DFT results

At the RPBE on rescaled PBEsol geometries level, cleavage along a (0001) plane doped with As at Co sites in hexagonal cobalt (P63/mmc) (4.78 As per nm² or 1 per 4 primitive cells of the plane, neutral cell, cut between atomic planes 1.98 Å apart) (remark: not checked against measurements) shows a change in the work of rigid separation from the pure host value, per arsenic atom of -1.36 eV, a σ_max of the rigid traction–separation curve (estimated at the PBEsol peak position) of 22.8 GPa and a peak traction change Δσ_max/σ_max,0 relative to the pure crystal (estimated at the PBEsol peak opening) of -21.0 %.